Simulation summary

near-interface Si vacancy in a pseudomorphic Si0.5Ge0.5/Si(001) heterostructure, d = 2.0 Å into Si from interface 1, 4 bonded Si neighbours
functional: HSE06
remark: one site in one model
shortest distance across the vacancy, Si-Si (charge state +2): 3.76 Å